Relaxed structures from a DFT study of the reaction Al-O + NH3 → Al-NH2 + H-O of one molecule with one Al-O bond in amorphous Al3O3N

They can include metastable forms, forms that only their symmetry keeps from distorting, and reference structures, such as a clean host or a free molecule. Many lattices were held, and may come from another functional. Learned potentials proposed many of the starting structures, and made any amorphous part.

A cell of the film with the gas or its products, at a minimum along the reaction's path (48 Al, 3 H, 17 N and 48 O atoms), relaxed in r2SCAN+rVV10:
116
Lattice="10.8304 -0.0225 -0.1457 -0.0193 10.6242 0.0151 -0.1452 0.0149 10.4436" pbc="T T T"
Al 6.582 0.892 0.026
Al 8.219 7.062 0.03
O 9.339 3.255 0.097
Al 2.097 8.998 0.104
Al 9.034 10.283 0.219
O 3.651 8.112 0.252
H 3.335 2.391 0.388
Al 0.479 5.853 0.434
Al 1.37 1.111 0.535
O 7.415 5.333 0.538
O 9.255 8.51 0.459
O 5.312 10.375 0.472
H 4.948 2.729 0.586
N 3.999 3.13 0.61
O 1.013 7.486 0.617
O 6.626 2.616 0.684
Al 5.845 6.095 0.797
N 6.571 7.795 0.789
O 8.01 0.61 1.326
Al 3.85 0.408 1.438
N 4.234 5.729 1.557
Al 10.688 8.49 1.588
O 1.349 9.566 1.667
Al 9.761 3.622 1.838
O 0.043 5.058 1.955
O 2.247 1.495 2.095
Al 3.798 4.089 2.209
O 5.048 1.311 2.398
Al 6.49 2.569 2.571
Al 6.779 8.04 2.617
O 9.836 9.794 2.621
O 3.886 9.73 2.681
O 10.689 2.528 2.881
O 10.67 7.305 2.922
Al 8.305 0.166 2.992
N 8.253 3.59 2.987
O 2.257 4.15 3.041
O 7.959 6.766 3.102
Al 2.322 9.064 3.072
O 5.224 3.7 3.241
Al 4.028 6.579 3.153
Al 1.054 5.9 3.255
Al 1.586 2.536 3.391
N 2.395 7.275 3.403
N 6.956 9.611 3.493
O 5.48 7.395 3.592
Al 5.264 10.534 3.596
O 6.898 1.427 3.874
Al 7.922 5.129 3.954
Al 9.387 7.237 4.067
Al 9.29 2.611 4.348
Al 10.489 10.037 4.313
O 9.378 0.815 4.389
O 1.465 9.93 4.362
N 4.032 5.702 4.863
O 9.319 5.692 4.907
Al 5.078 4.222 4.963
O 6.593 5.23 5.102
O 1.042 5.723 5.062
N 9.266 8.737 5.084
O 2.104 2.14 5.177
Al 2.529 6.672 5.21
Al 7.538 9.368 5.229
Al 5.596 6.741 5.34
N 4.367 10.499 5.298
O 10.51 3.355 5.385
Al 6.65 1.707 5.579
O 7.973 2.859 5.739
Al 3.683 1.481 5.868
O 6.304 8.3 5.922
Al 2.343 9.814 5.999
N 5.088 2.704 6.109
Al 10.628 5.106 6.105
N 7.049 0.125 6.449
N 2.684 8.034 6.449
Al 0.906 2.64 6.519
O 0.581 9.854 6.601
Al 10.057 8.649 6.681
Al 5.459 9.729 6.681
O 5.212 6.438 7.113
N 10.624 6.991 7.225
O 2.932 0.577 7.263
Al 8.131 3.458 7.36
O 1.109 4.183 7.416
O 9.315 4.709 7.44
Al 4 7.575 7.725
O 0.3 1.6 7.8
Al 8.12 0.323 7.899
Al 1.44 7.655 7.859
O 9.406 9.77 7.87
Al 5.107 2.992 8.025
O 8.649 2.014 8.267
Al 9.324 6.242 8.258
Al 6.214 5.81 8.379
N 4.745 9.184 8.365
Al 0.241 10.518 8.392
O 3.557 3.613 8.498
N 6.694 3.999 8.453
O 2.724 6.769 8.648
O 7.666 6.837 8.652
Al 3.847 0.233 8.824
O 5.252 1.43 8.904
O 1.228 9.083 8.908
Al 1.911 3.922 8.964
Al 10.181 2.19 9.295
O 7.513 10.53 9.497
O 4.984 6.101 9.622
N 10.454 0.492 10.044
O 1.011 2.742 10.021
O 9.614 6.064 9.97
H 3.86 3.693 10.17
Al 7.489 3.775 10.209
Al 5.145 8.774 10.239
N 2.704 0.235 10.29
O 1.831 5.164 10.255
Al 3.243 6.352 10.332

A cell of the film with the gas or its products, at a minimum along the reaction's path (48 Al, 3 H, 17 N and 48 O atoms), relaxed in r2SCAN+rVV10:
116
Lattice="10.8304 -0.0225 -0.1457 -0.0193 10.6242 0.0151 -0.1452 0.0149 10.4436" pbc="T T T"
Al 6.644 0.922 -0.031
H 3.511 2.91 -0.02
Al 8.232 7.073 -0.001
O 9.34 3.279 0.075
Al 2.131 8.994 0.096
O 3.674 8.085 0.24
Al 9.037 10.277 0.197
Al 0.499 5.876 0.413
O 9.263 8.512 0.437
O 5.398 10.389 0.435
Al 1.353 1.042 0.483
O 7.44 5.36 0.505
O 1.032 7.502 0.631
O 6.627 2.631 0.667
H 4.907 2.72 0.686
Al 5.866 6.106 0.764
N 6.587 7.809 0.773
N 3.899 2.688 0.898
Al 4.054 0.532 1.309
O 8.038 0.626 1.292
N 4.262 5.679 1.51
Al 10.684 8.514 1.565
O 1.317 9.621 1.621
H 2.754 2.144 1.745
Al 9.733 3.695 1.814
O 0.06 5.096 1.938
O 2.012 1.58 2.16
Al 3.828 4.055 2.185
O 5.191 1.232 2.534
Al 6.54 2.588 2.565
Al 6.791 8.079 2.594
O 3.84 9.803 2.561
O 9.824 9.81 2.603
O 10.599 2.59 2.882
N 8.237 3.697 2.938
O 10.678 7.345 2.913
Al 8.314 0.219 2.988
O 2.277 4.16 3.037
Al 2.314 9.102 3.01
Al 4.033 6.57 3.098
O 7.959 6.82 3.106
O 5.243 3.683 3.241
Al 1.056 5.962 3.223
N 2.417 7.307 3.359
Al 1.44 2.681 3.532
O 5.454 7.451 3.546
N 6.949 9.652 3.49
Al 5.182 10.395 3.594
O 7.185 1.548 3.851
Al 7.925 5.182 3.94
Al 9.395 7.265 4.057
Al 9.229 2.625 4.322
O 1.478 9.932 4.335
Al 10.505 10.041 4.289
O 9.464 0.828 4.411
N 4.043 5.715 4.816
Al 5.091 4.234 4.946
O 9.33 5.722 4.895
O 1.059 5.743 5.027
O 6.594 5.265 5.08
N 9.274 8.756 5.068
O 2.093 2.16 5.196
Al 2.549 6.692 5.173
Al 7.549 9.387 5.213
O 10.537 3.369 5.332
Al 5.589 6.766 5.304
N 4.323 10.46 5.289
Al 6.693 1.737 5.537
O 7.989 2.912 5.753
Al 3.689 1.486 5.853
O 6.305 8.318 5.894
Al 2.371 9.808 5.97
N 5.101 2.704 6.09
Al 10.645 5.122 6.079
N 7.044 0.147 6.416
N 2.707 8.03 6.43
Al 0.885 2.643 6.53
O 0.616 9.835 6.593
Al 10.078 8.647 6.652
Al 5.463 9.737 6.673
O 5.22 6.442 7.077
N 10.646 6.989 7.194
O 2.943 0.592 7.253
Al 8.141 3.478 7.373
O 1.132 4.175 7.417
O 9.343 4.71 7.428
Al 4.015 7.571 7.713
O 0.278 1.591 7.786
Al 1.459 7.659 7.835
O 9.412 9.768 7.824
Al 8.134 0.329 7.863
Al 5.112 2.991 8.047
Al 9.349 6.25 8.234
O 8.64 2.02 8.265
Al 6.236 5.828 8.341
N 6.699 4.017 8.442
N 4.749 9.189 8.351
Al 0.244 10.504 8.365
O 3.568 3.534 8.599
O 2.734 6.755 8.622
O 7.69 6.849 8.616
Al 3.849 0.248 8.805
O 5.296 1.41 8.874
O 1.238 9.073 8.902
Al 1.924 3.898 8.98
Al 10.176 2.188 9.289
O 7.54 10.516 9.458
O 5.018 6.156 9.582
O 9.638 6.086 9.945
N 10.444 0.475 10.002
O 1.008 2.713 10.016
Al 7.486 3.793 10.197
O 1.837 5.161 10.247
Al 5.158 8.774 10.215
N 2.73 0.203 10.299
Al 3.275 6.315 10.29

A cell of the film after the reaction (48 Al, 3 H, 17 N and 48 O atoms), relaxed in r2SCAN+rVV10:
116
Lattice="10.8304 -0.0225 -0.1457 -0.0193 10.6242 0.0151 -0.1452 0.0149 10.4436" pbc="T T T"
Al 6.637 0.927 -0.008
Al 8.222 7.098 0.004
O 9.344 3.294 0.061
Al 2.108 9.02 0.103
H 3.176 2.807 0.172
Al 9.059 10.307 0.187
O 3.649 8.092 0.266
Al 1.406 1.182 0.352
H 4.742 2.79 0.367
Al 0.493 5.892 0.41
O 7.436 5.374 0.495
O 9.26 8.54 0.456
O 5.358 10.431 0.455
O 1.003 7.524 0.616
O 6.633 2.632 0.667
Al 5.861 6.105 0.77
N 6.57 7.82 0.787
N 3.875 2.614 0.882
O 8.063 0.621 1.308
Al 4.008 0.651 1.343
N 4.264 5.62 1.504
Al 10.675 8.512 1.599
O 1.337 9.568 1.69
Al 9.727 3.703 1.809
O 0.072 5.09 1.929
O 1.9 1.401 2.191
Al 3.838 3.959 2.163
H 1.536 0.514 2.447
O 5.213 1.24 2.584
Al 6.554 2.586 2.556
Al 6.775 8.076 2.609
O 3.82 9.836 2.563
O 9.851 9.798 2.66
O 10.59 2.596 2.874
N 8.237 3.719 2.925
O 10.677 7.326 2.931
Al 8.343 0.203 3.005
O 2.29 4.098 3.006
Al 2.363 9.01 3.03
Al 4.044 6.481 3.11
O 7.953 6.827 3.116
O 5.264 3.683 3.239
Al 1.043 5.942 3.227
N 2.432 7.235 3.358
Al 1.44 2.655 3.504
O 5.433 7.43 3.548
N 6.946 9.652 3.499
Al 5.171 10.381 3.594
O 7.262 1.565 3.843
Al 7.921 5.185 3.943
Al 9.388 7.266 4.07
Al 9.207 2.613 4.314
O 1.508 9.898 4.321
O 9.5 0.823 4.446
Al 10.527 10.024 4.373
N 4.044 5.679 4.841
Al 5.105 4.214 4.946
O 9.32 5.725 4.909
O 1.053 5.719 5.024
O 6.595 5.264 5.089
N 9.256 8.741 5.098
O 2.083 2.137 5.177
Al 2.549 6.654 5.187
Al 7.536 9.375 5.221
O 10.513 3.368 5.328
Al 5.58 6.754 5.317
N 4.314 10.44 5.296
Al 6.703 1.728 5.522
Al 3.685 1.475 5.848
O 7.973 2.925 5.751
O 6.287 8.314 5.899
Al 2.385 9.795 5.966
N 5.107 2.683 6.075
Al 10.634 5.112 6.076
N 7.04 0.142 6.415
N 2.701 8.013 6.431
Al 0.879 2.646 6.502
O 0.589 9.844 6.545
Al 10.061 8.637 6.679
Al 5.456 9.735 6.684
O 5.215 6.444 7.087
N 10.644 6.985 7.208
O 2.934 0.586 7.252
Al 8.128 3.49 7.368
O 1.138 4.191 7.374
O 9.35 4.702 7.447
Al 4.016 7.572 7.729
O 0.276 1.603 7.767
Al 1.457 7.653 7.842
O 9.414 9.782 7.841
Al 8.123 0.335 7.863
Al 5.119 2.995 8.027
O 8.632 2.026 8.248
Al 9.342 6.247 8.245
Al 0.246 10.522 8.349
N 6.696 4.027 8.442
Al 6.23 5.838 8.354
N 4.743 9.193 8.368
O 3.589 3.588 8.55
O 2.733 6.758 8.634
O 7.688 6.863 8.617
Al 3.852 0.253 8.81
O 5.29 1.418 8.86
Al 1.96 3.973 8.923
O 1.233 9.087 8.882
Al 10.161 2.221 9.253
O 7.541 10.539 9.468
O 5.012 6.183 9.589
O 1.015 2.785 9.947
N 10.473 0.519 9.995
O 9.626 6.102 9.957
Al 7.481 3.799 10.199
O 1.831 5.182 10.239
N 2.713 0.21 10.289
Al 3.275 6.323 10.308
Al 5.129 8.802 10.255

A cell of the film after the reaction (48 Al, 3 H, 17 N and 48 O atoms), relaxed in r2SCAN+rVV10:
116
Lattice="10.8304 -0.0225 -0.1457 -0.0193 10.6242 0.0151 -0.1452 0.0149 10.4436" pbc="T T T"
Al 8.227 7.097 -0.052
Al 6.596 0.978 -0.028
O 9.402 3.305 0.036
H 4.69 2.805 0.132
Al 2.129 8.992 0.087
Al 9.024 10.304 0.136
H 3.118 2.693 0.334
Al 0.543 5.852 0.349
O 3.681 8.087 0.269
O 9.262 8.525 0.334
Al 1.352 1.057 0.463
O 7.456 5.385 0.468
O 1.043 7.469 0.594
O 6.711 2.716 0.661
Al 5.88 6.143 0.718
O 5.353 10.551 0.674
N 3.995 2.613 0.847
N 6.582 7.854 0.774
O 8.042 0.667 1.227
Al 3.777 0.683 1.454
N 4.314 5.667 1.5
Al 10.648 8.479 1.491
O 1.264 9.559 1.603
Al 9.899 3.688 1.755
O 0.177 5.085 1.895
O 2.072 1.395 2.069
Al 3.904 3.992 2.076
Al 6.911 2.941 2.45
O 3.779 9.69 2.527
O 9.725 9.769 2.528
Al 6.77 8.094 2.603
Al 8.208 0.246 2.912
O 10.729 2.597 2.87
N 8.449 3.816 2.937
O 10.657 7.331 2.867
O 2.424 4.05 2.998
Al 2.24 9.046 2.991
O 4.513 1.204 3.132
O 5.384 3.657 3.142
Al 4.033 6.54 3.084
O 7.946 6.86 3.148
H 4.96 2.056 3.241
Al 1.055 5.979 3.21
Al 1.637 2.516 3.355
N 2.416 7.265 3.361
N 6.87 9.686 3.496
O 7.031 1.613 3.597
O 5.41 7.506 3.566
Al 5.011 10.163 3.696
Al 7.995 5.239 3.991
Al 9.414 7.318 4.053
Al 10.444 10.069 4.16
O 9.378 0.862 4.284
Al 9.401 2.666 4.269
O 1.405 9.875 4.326
N 4.076 5.686 4.793
Al 5.119 4.216 4.89
O 9.37 5.79 4.928
O 1.079 5.706 4.999
N 9.286 8.816 5.044
O 2.115 2.097 5.13
O 6.611 5.264 5.059
Al 2.568 6.646 5.179
Al 7.546 9.406 5.198
Al 5.587 6.773 5.31
Al 6.723 1.737 5.373
O 10.561 3.381 5.377
N 4.24 10.279 5.391
O 8.017 2.907 5.618
Al 3.699 1.416 5.776
O 6.354 8.31 5.916
N 5.129 2.651 5.979
Al 2.363 9.754 5.963
Al 10.692 5.125 6.09
N 7.027 0.185 6.355
N 2.701 7.98 6.442
Al 0.966 2.635 6.494
Al 10.096 8.68 6.632
O 0.657 9.829 6.641
Al 5.478 9.715 6.726
O 5.203 6.474 7.068
N 10.643 7.001 7.168
O 2.946 0.675 7.253
Al 8.164 3.471 7.263
O 1.187 4.181 7.394
O 9.36 4.705 7.404
O 0.293 1.603 7.748
Al 8.11 0.358 7.831
Al 4.014 7.595 7.765
Al 1.448 7.662 7.839
O 9.393 9.802 7.791
Al 5.149 2.969 7.958
O 8.649 2.042 8.204
Al 9.353 6.25 8.204
Al 6.227 5.825 8.305
N 6.728 4.019 8.357
N 4.753 9.231 8.418
Al 0.254 10.514 8.362
O 3.639 3.571 8.501
O 7.69 6.841 8.585
O 2.724 6.786 8.657
Al 3.81 0.299 8.794
O 5.3 1.432 8.885
Al 2.01 3.893 8.943
O 1.197 9.054 8.918
Al 10.216 2.207 9.209
O 7.484 10.555 9.428
O 5.021 6.137 9.555
O 9.655 6.073 9.916
N 10.434 0.508 9.964
O 1.051 2.721 9.965
Al 7.556 3.835 10.102
O 1.9 5.129 10.234
N 2.705 0.177 10.266
Al 3.296 6.324 10.297
Al 5.11 8.929 10.349

A cell of the film with the gas or its products, at a minimum along the reaction's path (48 Al, 3 H, 17 N and 48 O atoms), relaxed in r2SCAN+rVV10:
116
Lattice="10.7766 0.1565 -0.1228 0.1554 10.5228 -0.1041 -0.1265 -0.1055 10.3936" pbc="T T T"
Al 1.351 9.267 -0.103
O 10.526 2.211 0.248
O 10.396 5.09 0.188
H 0.594 6.601 0.18
O 1.82 0.365 0.517
N 6.045 1.524 0.613
Al 3.516 4.569 0.692
Al 7.714 0.625 0.833
N 8.055 4.365 0.813
N 2.174 3.244 0.905
O 10.445 9.905 0.944
O 8.857 7.449 0.952
Al 7.184 8.168 0.98
Al 0.405 3.581 1.072
O 4.817 9.296 1.091
Al 6.11 3.533 1.275
N 3.231 6.39 1.373
Al 9.34 5.821 1.475
Al 10.451 1.03 1.598
O 1.976 8.752 1.725
Al 5.122 0.449 1.875
Al 4.573 7.595 1.858
Al 9.492 8.829 1.902
N 7.795 9.685 1.881
O 8.753 1.564 1.975
N 6.313 6.947 2.098
Al 8.573 3.308 2.215
O 4.451 3.784 2.164
Al 2.387 10.393 2.204
O 3.561 1.101 2.296
O 0.197 6.388 2.387
Al 1.814 7.132 2.397
Al 3.041 2.784 2.543
O 10.35 3.635 2.595
O 0.859 0.865 2.985
O 6.964 3.621 2.962
Al 6.908 5.411 3.129
O 8.702 5.714 3.192
O 5.936 0.789 3.495
O 4.557 8.268 3.489
O 9.818 8.37 3.583
Al 7.529 10.303 3.563
Al 6.175 7.696 3.843
Al 10.065 6.615 3.904
O 2.78 10.123 4.067
N 2.118 2.926 4.17
O 2.122 7.399 4.168
Al 0.37 3.629 4.351
O 8.831 0.207 4.6
Al 1.775 1.06 4.628
N 6.219 6.072 4.717
Al 3.368 8.613 4.706
O 0.492 5.356 4.757
N 7.138 8.92 4.75
Al 5.705 1.424 5.146
Al 9.029 8.956 5.081
O 3.428 5.25 5.412
Al 1.921 6.167 5.432
O 4.959 2.959 5.603
O 9.157 6.961 5.584
Al 9.06 1.545 5.739
N 10.17 3.107 5.695
Al 3.214 3.452 5.679
O 7.29 2.022 5.778
O 0.536 0.766 5.852
Al 4.86 6.113 6.035
Al 7.545 6.219 5.952
O 4.94 0.132 6.085
O 2.749 1.722 6.325
N 4.218 7.926 6.261
O 10.22 9.048 6.418
Al 6.051 9.066 6.359
O 7.75 4.556 6.487
Al 1.019 2.337 6.824
Al 6.36 3.35 6.761
O 1.848 3.935 6.907
Al 9.389 4.147 6.985
O 6.706 7.366 7.031
N 1.436 6.898 7.075
Al 10.247 7.2 7.108
O 2.383 9.858 7.094
Al 0.611 10.179 7.124
O 7.46 9.868 7.295
Al 3.633 0.528 7.401
O 9.468 0.852 7.361
O 5.351 4.895 7.354
Al 2.785 8.175 7.518
N 10.189 5.477 7.899
Al 1.281 5.203 8.012
Al 9.153 9.762 8.061
O 6.081 2.039 8.164
O 9.099 7.983 8.331
O 4.965 10.11 8.389
O 0.761 1.877 8.532
O 8.924 3.221 8.498
Al 7.434 7.551 8.635
Al 6.526 0.215 8.721
O 0.158 9.79 8.848
O 3.415 1.654 8.986
Al 9.746 1.718 8.963
Al 5.651 5.341 9.061
O 7.393 5.822 9.1
H 0.727 7.184 9.136
O 2.393 5.251 9.388
N 2.85 8.44 9.364
O 8.277 0.525 9.547
Al 4.978 2.305 9.521
Al 8.782 4.692 9.519
O 4.825 6.84 9.523
Al 4.771 8.802 9.632
N 6.686 8.797 9.726
H 10.155 7.664 9.823
Al 1.917 1.74 9.964
Al 3.076 6.754 9.954
N 4.995 4.025 10.141
N 0.39 7.39 10.077

A cell of the film after the reaction (48 Al, 3 H, 17 N and 48 O atoms), relaxed in r2SCAN+rVV10:
116
Lattice="10.7766 0.1565 -0.1228 0.1554 10.5228 -0.1041 -0.1265 -0.1055 10.3936" pbc="T T T"
O 10.673 2.186 0.106
Al 1.81 8.994 0.076
O 1.904 0.168 0.503
N 9.414 4.756 0.587
Al 10.386 6.419 0.593
N 5.873 1.434 0.705
Al 3.451 4.437 0.669
Al 0.377 3.756 0.799
Al 7.673 0.806 0.925
N 2.145 3.112 0.909
O 9.064 7.642 0.992
Al 7.349 8.215 0.993
O 4.799 9.2 1.097
O 10.319 10.284 1.05
N 3.333 6.292 1.372
Al 5.712 3.201 1.452
Al 10.372 1.459 1.773
O 8.64 1.98 1.843
Al 4.689 7.504 1.823
Al 5.034 0.308 1.94
O 2.019 8.641 1.85
N 7.771 9.804 1.917
Al 9.518 9.062 1.97
Al 8.797 3.868 2.066
N 6.459 7.028 2.126
O 4.274 3.659 2.333
O 7.006 3.929 2.318
O 0.401 6.255 2.325
Al 2.286 10.324 2.3
O 3.484 0.976 2.401
O 10.544 3.39 2.518
Al 1.99 6.983 2.486
Al 2.86 2.652 2.584
O 0.846 0.834 3.051
Al 6.952 5.496 3.083
O 8.738 5.349 3.302
O 4.527 8.18 3.473
O 9.856 8.269 3.537
O 5.846 0.744 3.56
Al 7.461 10.285 3.631
Al 10.062 6.461 3.69
Al 6.16 7.689 3.874
O 2.692 9.996 4.161
N 2.092 2.848 4.276
Al 0.36 3.544 4.31
O 2.15 7.233 4.258
O 8.848 0.123 4.543
Al 1.763 0.981 4.709
O 0.448 5.279 4.731
N 6.18 6.031 4.693
Al 3.35 8.49 4.724
N 7.12 8.891 4.801
Al 9.073 8.847 5.051
Al 5.596 1.325 5.23
N 10.119 3.026 5.62
O 3.391 5.172 5.557
Al 1.837 6.019 5.566
O 9.133 6.953 5.554
Al 9.015 1.478 5.677
O 4.905 2.886 5.657
O 7.224 1.924 5.755
Al 3.167 3.385 5.777
O 0.475 0.696 5.862
Al 7.539 6.165 5.911
Al 4.854 6.044 6.099
O 4.825 0.038 6.159
N 4.181 7.877 6.309
O 2.693 1.644 6.386
O 7.69 4.482 6.42
Al 5.967 8.989 6.387
O 10.186 9.047 6.509
Al 0.947 2.298 6.789
Al 6.319 3.273 6.785
Al 9.337 4.068 6.859
O 1.713 3.889 7.026
O 6.643 7.253 7.035
Al 10.208 7.13 7.112
N 1.365 6.801 7.201
O 9.307 0.791 7.307
O 2.243 9.803 7.323
O 7.308 9.833 7.309
Al 0.515 10.32 7.272
O 5.353 4.8 7.407
Al 3.531 0.464 7.515
Al 2.711 8.092 7.54
N 10.04 5.415 7.847
Al 8.973 9.663 7.91
O 5.983 1.983 8.187
Al 1.234 5.099 8.345
O 9 7.9 8.288
O 0.69 1.562 8.396
O 8.887 3.152 8.409
O 4.901 10.094 8.511
Al 7.35 7.417 8.662
Al 6.465 0.182 8.785
O 10.481 10.136 8.937
O 3.287 1.614 9.022
Al 9.61 1.607 8.951
Al 5.605 5.186 9.13
Al 8.873 4.747 9.229
O 2.907 5.078 9.179
O 7.346 5.681 9.156
H 0.696 7.231 9.269
N 2.986 8.244 9.367
Al 4.867 2.215 9.54
O 8.067 0.666 9.595
O 5.011 6.772 9.666
H 10.247 8.213 9.703
Al 4.854 8.718 9.673
N 6.737 8.755 9.733
Al 3.262 6.572 9.936
Al 1.746 1.611 10.008
H 10.383 10.104 9.986
O 0.688 5.053 10.146
N 0.334 7.621 10.141
N 5.027 3.887 10.274

A cell of the film after the gas was taken out (48 Al, 16 N and 48 O atoms), relaxed in r2SCAN+rVV10:
112
Lattice="10.7766 0.1565 -0.1228 0.1554 10.5228 -0.1041 -0.1265 -0.1055 10.3936" pbc="T T T"
O 10.536 2.215 0.242
O 10.42 5.104 0.166
O 1.87 0.41 0.513
N 6.036 1.518 0.611
Al 3.522 4.566 0.7
Al 7.708 0.635 0.839
N 8.069 4.376 0.796
N 2.181 3.248 0.915
O 8.881 7.46 0.929
O 10.473 9.904 0.885
Al 7.217 8.165 0.981
Al 0.411 3.6 1.06
O 4.768 9.295 1.091
Al 6.125 3.552 1.269
Al 9.392 5.849 1.448
N 3.236 6.386 1.381
Al 10.443 1.036 1.59
O 1.903 8.736 1.655
Al 5.114 0.45 1.88
Al 4.587 7.581 1.858
Al 9.53 8.822 1.872
N 7.825 9.688 1.877
O 8.755 1.572 1.97
N 6.327 6.954 2.094
Al 8.588 3.327 2.198
O 4.457 3.774 2.163
Al 2.386 10.37 2.201
O 3.557 1.089 2.329
O 0.197 6.4 2.378
Al 1.807 7.118 2.376
Al 3.044 2.779 2.549
O 10.363 3.627 2.585
O 0.851 0.836 2.974
O 6.978 3.631 2.953
Al 6.935 5.42 3.125
O 8.72 5.722 3.173
O 5.944 0.777 3.498
O 4.562 8.264 3.488
O 9.832 8.38 3.573
Al 7.547 10.299 3.562
Al 6.185 7.7 3.843
Al 10.07 6.621 3.905
O 2.127 7.38 4.146
O 2.755 10.087 4.059
N 2.113 2.909 4.173
Al 0.368 3.621 4.346
O 8.84 0.204 4.61
Al 1.768 1.043 4.621
O 0.491 5.346 4.738
N 6.231 6.078 4.715
Al 3.368 8.588 4.707
N 7.148 8.922 4.754
Al 9.045 8.946 5.084
Al 5.711 1.411 5.156
O 3.428 5.235 5.396
Al 1.917 6.149 5.421
O 4.958 2.945 5.611
O 9.173 6.972 5.592
N 10.168 3.105 5.697
Al 3.21 3.442 5.685
Al 9.065 1.539 5.75
O 7.293 2.014 5.789
O 0.532 0.763 5.85
Al 4.856 6.1 6.023
Al 7.557 6.23 5.957
O 4.944 0.12 6.102
O 2.744 1.712 6.326
N 4.207 7.91 6.271
Al 6.064 9.054 6.365
O 10.218 9.053 6.436
O 7.746 4.559 6.48
Al 1.016 2.342 6.823
Al 6.362 3.345 6.766
O 1.841 3.941 6.918
Al 9.385 4.156 6.976
O 6.73 7.376 7.043
N 1.429 6.88 7.055
O 2.376 9.851 7.106
Al 0.605 10.182 7.124
Al 10.267 7.221 7.174
O 7.454 9.859 7.326
Al 3.627 0.521 7.405
O 9.477 0.846 7.381
O 5.348 4.897 7.351
Al 2.742 8.153 7.514
N 10.169 5.482 7.912
Al 1.259 5.221 8.033
Al 9.155 9.759 8.094
O 6.076 2.021 8.168
O 9.144 7.992 8.396
O 4.921 10.084 8.415
O 0.756 1.873 8.531
O 8.909 3.237 8.491
Al 7.471 7.565 8.649
Al 6.5 0.189 8.752
O 0.174 9.759 8.853
O 3.418 1.677 8.974
Al 9.727 1.747 8.966
Al 5.638 5.368 9.054
O 7.378 5.84 9.108
O 2.373 5.223 9.403
N 2.717 8.399 9.379
Al 4.981 2.319 9.519
Al 8.805 4.731 9.501
O 4.757 6.859 9.499
O 8.279 0.526 9.559
Al 4.751 8.774 9.649
N 6.666 8.79 9.739
Al 1.927 1.784 9.952
Al 3.006 6.734 9.968
N 5 4.042 10.14
Al 1.244 9.285 10.252

A cell of the film with the gas or its products, at a minimum along the reaction's path (48 Al, 3 H, 17 N and 48 O atoms), relaxed in r2SCAN+rVV10:
116
Lattice="10.8304 -0.0225 -0.1457 -0.0193 10.6242 0.0151 -0.1452 0.0149 10.4436" pbc="T T T"
Al 8.31 7.004 0.035
Al 5.346 8.646 -0.028
Al 6.711 0.945 0.087
O 9.425 3.213 0.072
Al 2.172 8.78 0.149
Al 9.051 10.184 0.141
Al 1.359 1.025 0.421
Al 0.554 5.713 0.413
O 7.501 5.318 0.527
O 3.768 8.133 0.519
O 9.332 8.453 0.458
O 5.374 10.44 0.5
O 6.806 2.617 0.702
O 1.042 7.347 0.68
Al 5.922 6.066 0.788
N 6.693 7.763 0.873
O 8.084 0.487 1.332
N 4.337 5.398 1.417
Al 3.683 0.677 1.5
Al 10.759 8.383 1.606
O 1.396 9.467 1.643
O 4.591 2.157 1.798
Al 9.778 3.557 1.84
O 2.064 1.431 2.027
O 0.112 4.954 1.967
Al 4 3.766 2.231
Al 6.521 2.693 2.531
Al 6.806 7.976 2.685
O 9.927 9.638 2.697
O 3.915 10.077 2.812
O 10.67 2.48 2.926
O 10.675 7.206 2.944
Al 8.43 10.557 2.943
N 8.266 3.487 3.018
O 2.428 4.009 2.988
Al 4.038 6.36 3.039
Al 2.437 9.032 2.998
Al 1.079 5.888 3.226
O 7.939 6.672 3.17
O 5.45 3.872 3.349
Al 1.58 2.496 3.351
N 2.477 7.224 3.359
O 5.41 7.358 3.521
N 6.961 9.594 3.534
O 6.242 1.403 3.814
Al 5.269 10.443 3.892
Al 7.923 5.027 4.021
Al 9.395 7.115 4.088
O 1.499 9.787 4.309
O 9.289 0.707 4.362
Al 9.381 2.524 4.353
Al 10.521 9.916 4.441
O 9.386 5.552 4.885
N 4.071 5.668 4.856
O 2.092 2.031 5.042
O 1.102 5.643 5.021
Al 5.179 4.272 5.059
N 9.2 8.601 5.103
O 6.669 5.306 5.235
Al 2.577 6.613 5.194
Al 5.562 6.765 5.324
Al 7.548 9.351 5.265
O 10.575 3.225 5.446
Al 6.555 1.731 5.552
O 7.951 2.799 5.649
N 4.252 10.579 5.566
Al 3.627 1.74 5.949
O 6.201 8.359 5.888
Al 2.3 9.649 5.909
Al 10.697 4.99 6.103
N 5.141 2.806 6.206
N 7.036 0.147 6.418
N 2.712 7.918 6.513
O 0.447 9.727 6.459
Al 1.072 2.586 6.582
Al 10.002 8.486 6.69
Al 5.487 9.755 6.792
O 5.245 6.443 7.111
N 10.663 6.876 7.21
Al 8.106 3.42 7.294
O 1.117 4.208 7.437
O 9.323 4.623 7.41
O 2.772 2.348 7.46
N 2.601 10.52 7.584
O 0.222 1.451 7.713
H 3.536 10.108 7.697
H 2.583 0.953 7.753
O 9.31 9.651 7.838
Al 8.109 0.317 7.871
Al 1.463 7.488 7.911
Al 4.076 7.538 7.852
O 8.626 1.995 8.234
Al 5.065 3.104 8.173
Al 6.334 5.848 8.329
Al 9.398 6.122 8.268
H 2.108 9.978 8.312
N 6.747 4.03 8.448
Al 0.096 10.407 8.377
N 4.857 9.171 8.494
O 7.784 6.843 8.632
O 2.798 6.787 8.807
Al 2.07 3.653 8.855
O 5.316 1.508 8.96
O 1.108 8.934 8.962
O 3.834 4.069 9.061
Al 10.202 2.141 9.211
Al 4.253 0.167 9.387
O 7.516 10.531 9.48
O 5.162 6.332 9.581
O 1.063 2.569 9.891
N 10.424 0.424 9.975
O 9.674 5.98 9.977
O 1.775 4.956 10.139
Al 3.454 5.633 10.05
Al 7.582 3.775 10.167
N 2.729 0.145 10.334
